DFT results

[HSE06 hybrid DFT] RbTlLiMnH6 [P3m1]: magnetic moment = 0.20 μB per atom
[HSE06 hybrid DFT] (100) YFe4Si2 surface [P42/mnm, no. 136], 7.0 Å thin film: magnetic moment = 1.41 μB per atom
[rVV10] Pt2Ni [I4/mmm], (001) surface, 11.0 Å film: magnetic moment = 0.57 μB per atom
[DFT (PBEsol)] (010) Fe9Ge surface [C2/m, no. 12], 6.0 Å thin film: magnetic moment = 2.16 μB per atom
[r2SCAN meta-GGA] (100) Mn2Zr2CGe2 surface [I4/mmm, no. 139], 7.6 Å thin film: magnetic moment = 0.96 μB per atom
[PBEsol+U] TmNi2P2 [I4/mmm], (100) surface, 3.8 Å film: magnetic moment = 0.20 μB per atom
[r2SCAN meta-GGA] (001) V4AlSe8 surface [F-43m, no. 216], 10.1 Å thin film: magnetic moment = 0.54 μB per atom
[HSE06 hybrid DFT] CuMnGaS3 [P1, no. 1]: magnetic moment = 0.83 μB per atom
[BLYP] (100) CaMnFeSi2 surface [I-4m2, no. 119], 3.8 Å thin film (remark: doubtful): magnetic moment = 0.97 μB per atom
[r2SCAN meta-GGA] PaCl4 (protactinium(IV) chloride) [I41/amd, no. 141], (001) facet, 11.2 Å thin film: magnetic moment = 0.20 μB per atom
[DFT (PBEsol)] (010) Cu2NiO3 surface [Pmmn, no. 59], 9.3 Å thin film (remark: not the ground state; doubtful): magnetic moment = 0.20 μB per atom
[PBEsol+SOC] (0001) RhNi3 surface [P63/mmc, no. 194], 4.1 Å thin film: magnetic moment = 0.81 μB per atom
[DFT-LDA] RuIr2Co2, (0001)-oriented film, approximately 10 Å thick, indexed in the unit cell of the ordered structure: magnetic moment = 0.46 μB per atom
[r2SCAN meta-GGA] (11-20) Pt2PdNi4 surface [R3m, no. 160], 4.0 Å thin film: magnetic moment = 0.76 μB per atom
[rev-vdW-DF2] Cu3NiO4 [Fmmm, no. 69]: magnetic moment = 0.08 μB per atom
[DFT-LDA] TiAu2Al, (110)-oriented film, film thickness ~9 Å: magnetic moment = 0.22 μB per atom
[DFT (PBEsol)] ScRu2Bi, (110) film, about 9 Å thick, with Fe for the outermost Ru: magnetic moment = 0.73 μB per atom
[r²SCAN+D3(BJ)-ATM] 2H-vanadium(IV) selenide, atomically thin sheet, N = 3 layers: magnetic moment = 0.33 μB per atom
[r²SCAN+rVV10] (100) ThCr2Si2-type RbCo2Se2 surface, 7.6 Å thin film: magnetic moment = 0.95 μB per atom
[optPBE-vdW] (001) CoPt2 surface [Cmcm, no. 63], 7.6 Å thin film: magnetic moment = 0.85 μB per atom
[OFR2] Co2Se3, (0001) film, about 10 Å thick, with Fe for the outermost Co: magnetic moment = 0.11 μB per atom
[HISS] TaCo2Ni, (100)-oriented film, ~9 Å thick, outermost Co replaced by Cu: magnetic moment = 0.29 μB per atom
[DFT-LDA] (001) MnZrS3 surface [P21/m, no. 11], 14.4 Å thin film: magnetic moment = 0.96 μB per atom
[DFT (PBEsol)] (010) MnFe5Co2 surface [Cmm2, no. 35], 9.9 Å thin film (remark: doubtful): magnetic moment = 1.89 μB per atom